At the PW6B95-D3(BJ)//ωB97X-D3(BJ) level, the gas-phase protolysis SiH(N(CH3)2)3 + HCl → SiCl(N(CH3)2)3 + H2 (remark: the same calculation in ωB97M-V missed its lab check on activation energies) shows an activation enthalpy at 298 K (from separated reactants, singlet path) of 100.3 kJ/mol. At the ωB97X-D3(BJ) level, the ligand-exchange pathway from SiBr4 + In(CH3)3 to SiBr3CH3 + In(CH3)2Br in the gas phase shows an activation entropy at 298 K and 1 bar (from separated reactants, singlet path) of -194.9 J/(mol K) and a zero-point contribution to the activation enthalpy (from separated reactants, singlet path) of 7.4 kJ/mol. At the transition-state theory with Eckart tunneling on PW6B95-D3(BJ)//ωB97X-D3(BJ) level, the gas-phase abstraction Ta((CH3)3CN)(N(CH3)2)3 + CH3 → Ta((CH3)3CN)(CH3NCH2)(N(CH3)2)2 + CH4 (remark: not checked against measurements) shows a log10 of the rate constant in cm³ molecule⁻¹ s⁻¹ (100 °C, high-pressure limit) of -15.7, a log10 of the rate constant in cm³ molecule⁻¹ s⁻¹ (200 °C, high-pressure limit) of -15.1, a log10 of the rate constant in cm³ molecule⁻¹ s⁻¹ (300 °C, high-pressure limit) of -14.8 and a log10 of the rate constant in cm³ molecule⁻¹ s⁻¹ (400 °C, high-pressure limit) of -14.4. According to DFT-LDA, Nd/Al co-doped BaTiO3 perovskite (3 Nd replacing Ba and 3 Al replacing Ti per 8 f.u.) (stress-free P1 structure, one SQS configuration, axes of the pseudocubic cell with a ≤ b ≤ c) (remark: not checked against measurements; includes local shifts around the defects) has a mean polar displacement of Ti along a of 0.019 Å, a mean polar displacement of Ti along b of 0.004 Å and a mean polar displacement of Ti along c of 0.026 Å. At the r2SCAN with a full core hole level, an O atom (neighbours In at 2.14 Å (which has 5 O), In at 2.14 Å (6 O), In at 2.23 Å (6 O), In at 2.30 Å (6 O)) in amorphous In-Zn-O with In:Zn = 5:1 (defect-free, melt-quenched sample 6, broadened by 1 eV, energy scale aligned to the experimental peak of ZnO) (remark: not checked against measurements; a learned potential made the glass) shows a peak cross-section of the O K-edge absorption (1st of 2 peaks) of 1.18 Mb and a peak cross-section of the O K-edge absorption (2nd of 2 peaks) of 0.77 Mb. At the RPBE level, CuPd (Pm-3m) (tensile axis ∥ [111], all other σij = 0) (remark: past the first instability in r2SCAN) shows a true tensile stress (at 25% tensile strain) of 13.9 GPa. At the HSE06 on r2SCAN geometries level, an O atom (bonded to 2 In, 1 Ga and 1 Zn; to 1 In, 1 Ga and 1 Zn without the defect; 2.15 Å from the defect) at interstitial H (charge -1; as a hydroxyl; nearest metals Zn at 2.6 Å, Zn at 2.6 Å, In at 2.6 Å, In at 2.6 Å and Ga at 2.7 Å) in amorphous indium gallium zinc oxide with an atomic ratio of In:Ga:Zn = 5:1:3 (remark: such values missed their lab check; a learned potential made the glass; metals trap two of the electrons, and in HSE06 such forms are almost never as stable as charge +1; includes a lasting rearrangement of the glass; the sign means little, as η is near 1) shows a quadrupole coupling C_Q of ¹⁷O of -3.01 MHz. At the r2SCAN+rVV10 level, a freestanding Hf0.5Zr0.5O2 membrane with (100) faces and 6 cation layers, derived from the polar oIII polymorph (Pca2_1) (polar axis c, Hf and Zr in alternating planes, 1×2 cell, bare, doped with 1 Mg for Hf and 1 O vacancy per 51 Å² cell, dopants in the outermost cation layer at the face with the lower vacuum level before doping) (remark: this method missed its lab check; the doped film is only metastable with the dopants in the middle; includes a rearrangement of a face with the dopants in the middle) shows a segregation energy from the film's middle (negative if favorable) of -1.370 eV per Mg. According to PBEsol ΔSCF on r2SCAN+rVV10 geometries, a surface Pd atom (bonded to H and 9 Pd, and to Si of the adsorbate; 0.1 Å above the adsorbate-free surface's top heavy atom) beside reacted SiH(NMe2)3 (split into C6H18N3Si (on Pd) and H (on Pd)) on clean Pd(111) surface (0.95 nm⁻² coverage) (remark: its lab check passed, but had no case like this; other products may be lower) has a core-level Pd 3d5/2 binding energy (from the Fermi level, calibrated to one measured line) of 335.96 eV and a core-level Pd 3d5/2 binding-energy shift (relative to the substrate's own line) of 0.88 eV. According to r2SCAN+rVV10, the band of the in-plane vibration of H bonded to three Mo (the lower in wavenumber of 2 such; one mode per cell) at the reacting site after the step H2O → OH* + H* (H2O dissociates at a bond to H) on (2×1)-O on Mo(110), 0.5 ML, threefold hollow adsorption (A_cell = 1.1 nm²) (remark: such values missed their lab check in r2SCAN+rVV10; the product may have lower forms) has a harmonic wavenumber of 596 cm-1 and a harmonic wavenumber with D in place of H of 423 cm-1. At the r2SCAN meta-GGA level, an isolated 1.1 nm thick (100) slab of CuAl2 (I4/mcm) (ordered nitrogen adsorption at 3.5 atoms/nm² on the upper face of a slab of 11 atomic planes, each side ending in Al initially 1.09 Å from the Al plane beneath, conduction along [001] at 300 K, decomposed by atomic-sphere weights) (remark: partly reconstructed from the ideal cut) shows a share of the ballistic conductance (layer 6 from the top, Cu) of 14.6 %, a share of the ballistic conductance (layer 7 from the top, Al) of 6.4 %, a share of the ballistic conductance (layer 8 from the top, Al) of 5.3 %, a share of the ballistic conductance (layer 9 from the top, Cu) of 15.9 %, a share of the ballistic conductance (layer 10 from the top, Al) of 6.4 % and a share of the ballistic conductance (layer 11 from the top, Al) of 6.1 %. According to binary-encounter-Bethe (BEB) theory on G0W0 levels//ωB97X-D3(BJ), gaseous SnMe3(OSiMe3) (name: trimethyl(trimethylsiloxo)tin) (remark: not checked against measurements) has an electron-impact ionization rate coefficient (Maxwellian electrons, kT = 2 eV) of 6.1e-16 m³/s, an electron-impact ionization rate coefficient (Maxwellian electrons, kT = 3 eV) of 5.4e-15 m³/s, an electron-impact ionization rate coefficient (Maxwellian electrons, kT = 5 eV) of 3.7e-14 m³/s and an electron-impact ionization rate coefficient (Maxwellian electrons, kT = 10 eV) of 2e-13 m³/s. At the r2SCAN on HSE06 geometries level, silicon-site aluminum paired with silicon-site aluminum (AlSi–AlSi) in 3C-SiC (F-43m) (3C polytype, charge -1, spin 1/2, about C2v symmetry, nucleus: Si with 4 C at 1.87 to 1.90 Å, 4.78 Å from the atom with the most spin, mean of 2 alike) shows a net spin on the atom (in its Voronoi cell) of 0.007 electrons. According to ωB97X-D3(BJ), the protolysis of Rh(C4H6)Cp with CH3OH in the gas phase, yielding Rh(CH2CHCHCH2)(CH3O) + CpH has a reaction entropy at 298 K and 1 bar of 24.4 J/(mol K) and a zero-point contribution to the reaction enthalpy of -4.1 kJ/mol. At the r2SCAN+rVV10 level, the reaction In(CH3)3(g) → In(CH3)2* + CH3* (dissociative adsorption; In(CH3)2 goes to the P atom and CH3 to the In atom) at two bonded surface atoms (bare In and bare P) on adsorbate-free InP(110) (lateral cell size 1.47 nm²) (remark: its k-points omit Γ, so the gap may be too wide) shows a highest occupied level of the slab (before the step, relative to vacuum) of -5.61 eV and a lowest unoccupied level of the slab (before the step, relative to vacuum) of -3.66 eV. At the RPBE on r2SCAN geometries level, an interstitial manganese atom (Mn_i) in W2C (P-31m) (remark: not checked against measurements) shows a solution energy (against bulk Mn) of 3.83 eV.